First-principles data

crystal	case	functional	remark	result
IrAl(110)/Cl/IrAl(110) sandwich (CsCl-type IrAl, 7.9 Cl atoms per nm²)	listed in order from bottom to top, close-packed rows aligned in plane	r2SCAN	an idealized interface	mean Bader net charge q of the Cl atoms in the interfacial layer -0.62 e; closest Cl-Al approach 2.67 Å; closest Cl-Ir approach 2.50 Å
fcc Ir(111)/Ir(111) interface with 12.1 × 10¹⁴ Cl atoms/cm² between the two sides	listed from the bottom up, close-packed rows parallel, the two leads twinned	r2SCAN	an idealized interface	mean Bader net charge q of the Cl atoms in the interfacial layer -0.38 e; closest Cl-Ir approach 2.32 Å